Simulation summary

titanium aluminide (010) [Pmma], thickness t = 9.7 Å | AM05 (remark: doubtful: it includes the strain energy of another functional's geometry) | E_surf 1.81 J/m2
Cr2 Sb1 Te6 (11-20) [P-31m], thickness t = 14.0 Å | PBEsol (remark: not the ground state) | E_surf 0.52 J/m2
Ag1 Mo5 (100) [P2/m], thickness t = 10.7 Å | MACE-MPA-0 (machine-learned potential) | E_surf 2.50 J/m2
Co2 Ni3 Pt1 (0001) [R-3m], thickness t = 12.4 Å | HSE06 (remark: doubtful: it includes the strain energy of another functional's geometry) | E_surf 0.99 J/m2
cesium bromodiiodide (001) [Pnma], thickness t = 14.5 Å | r2SCAN+SOC (remark: doubtful: it includes the strain energy of another functional's geometry) | E_surf 0.11 J/m2
Ba2 Cu1 O8 P2 (001) [C2/m], thickness t = 6.6 Å | r2SCAN (remark: not the ground state) | E_surf 0.37 J/m2
Au1 Ca3 Ge2 Sn3 (10-10) [P-62m], thickness t = 13.0 Å | r2SCAN | E_surf 0.54 J/m2
YPt2Ga [P63/mmc], (11-20) surface, 10.8 Å film | BLYP (remark: doubtful: it includes the strain energy of another functional's geometry) | E_surf 0.94 J/m2
CaIrB [C2/m], (100) surface, 10.5 Å film | r2SCAN | E_surf 1.90 J/m2
O4 Rh1 Sb1 (100) [I4_1md], thickness t = 9.8 Å | HISS+SOC (remark: doubtful: it includes the strain energy of another functional's geometry) | E_surf 1.64 J/m2
ScCrO3 [Pnma], (001) surface, 10.0 Å film | r2SCAN (remark: not the ground state) | E_surf 1.91 J/m2
Ca2 I1 N2 (010) [C2/c], thickness t = 8.1 Å | LDA (remark: doubtful: it includes the strain energy of another functional's geometry) | E_surf 0.74 J/m2
Hg1 La1 Pd1 (10-10) [P-62m], thickness t = 20.0 Å | PET-OMAD-S (machine-learned potential) | E_surf 1.01 J/m2
Au1 Cu1 Zr1 (11-20) [P-6m2], thickness t = 11.2 Å | MACE-MPA-0 (machine-learned potential) | E_surf 1.54 J/m2
C3 Nb1 Ta1 V1 (110) [I4mm], thickness t = 6.5 Å | MACE-MPA-0 (machine-learned potential) | E_surf 1.67 J/m2
Co3 Fe4 (0001) [R-3m], thickness t = 11.3 Å | HSEsol (remark: doubtful: it includes the strain energy of another functional's geometry) | E_surf 2.65 J/m2
ordered Mg0.4Cd0.4Zn0.2S (100) [Imm2], thickness t = 6.0 Å | MACE-MPA-0+D3(BJ) (machine-learned potential) | E_surf 0.69 J/m2
Ta2Rh2In [I4/mmm], (001) surface, 8.4 Å film | HISS (remark: doubtful: it includes the strain energy of another functional's geometry) | E_surf 4.40 J/m2
InGa2AlS6 [C2/c], (001) surface, 6.2 Å film | SevenNet-l3i5+D3(BJ) (machine-learned potential) | E_surf 0.53 J/m2
Ir1 Ti1 V2 (110) [F-43m], thickness t = 8.5 Å | r2SCAN | E_surf 2.78 J/m2
S1 Sc3 Se2 (100) [Immm], thickness t = 5.6 Å | r2SCAN+SOC | E_surf 0.96 J/m2
Ni1 Pt8 (001) [I4/mmm], thickness t = 7.7 Å | PBEsol | E_surf 2.25 J/m2
Fe2CoB2 [P4/mbm], (101) surface, 3.8 Å film | PBEsol | E_surf 3.26 J/m2
GdGa2 [P6/mmm], (10-11) surface, 10.8 Å film | r2SCAN | E_surf 1.11 J/m2